{"formula": "N2H4 adsorbed on bare TiN(111), ending in Ti", "case": "coverage 1.08 per nm², intact", "xc": "RPBE", "remark": "the slab's magnetism is unchecked; at best metastable, as a reacted form is lower in r2SCAN+rVV10", "shortest bond from adsorbate N to surface Ti [Å]": 2.32}
{"formula": "hydroxylated monoclinic HfO2(-111), with 2.3 terminal OH and 2.3 bridging OH per nm²", "case": "reaction O-H* + CoCp2 → O-Co(C5H5)* + CpH (first ligand exchange), 1.31 nm² cell", "xc": "rev-vdW-DF2//r2SCAN+rVV10", "remark": "not checked against measurements", "adsorption energy before reaction (negative if bound) [eV]": -0.82, "reaction energy (from the separated reactants to the separated products, at the best site found) [eV]": 0.11, "reaction energy (from the separated reactants to the adsorbed products, before desorption) [eV]": 0.10}
{"formula": "bare wurtzite ZnO(10-10)", "case": "etch step (*Cl)2(*O)2(*OH)Zn → the surface without it + ZnCl2(g) (ZnCl2 leaving; once the site has reacted with 2 HCl), 1.34 nm² cell", "xc": "HSE06-D3(BJ)//r2SCAN+rVV10", "calculated gap of the thin slab with its surface states (before the step) [eV]": 2.55, "highest occupied level of the slab (before the step, relative to vacuum) [eV]": -7.15, "lowest unoccupied level of the slab (before the step, relative to vacuum) [eV]": -4.60, "calculated gap of the thin slab with its surface states (after the step, with any gaseous product gone) [eV]": 2.47, "highest occupied level of the slab (after the step, with any gaseous product gone, relative to vacuum) [eV]": -6.39, "lowest unoccupied level of the slab (after the step, with any gaseous product gone, relative to vacuum) [eV]": -3.92}
{"formula": "rutile SnO2", "sg": "P42/mnm", "case": "Ag on Sn's site, charge 0, spin 1/2, about C2h symmetry, nucleus: O with 1 Ag at 2.02 Å and 2 Sn at 2.08 Å, 2.02 Å from the atom with the most spin, mean of 2 alike", "xc": "r2SCAN on HSE06 geometries", "quadrupole coupling eQVzz/h of ¹⁷O [MHz]": 8.97, "net spin on the atom (in its Voronoi cell) [electrons]": 0.030}